With r²SCAN, we obtain for orthorhombic VNiRhIr intermetallic (Pmmm) an Ir quadrupolar coupling constant CQ (absolute value) of 216 MHz and a maximum iridium nuclear quadrupole resonance (NQR) frequency of 112 MHz.
With r²SCAN, we obtain for tetragonal CaAu4Al4 intermetallic (P42/nmc) an Au quadrupolar coupling constant CQ (absolute value) of 248 MHz and a maximum gold nuclear quadrupole resonance (NQR) frequency of 124 MHz.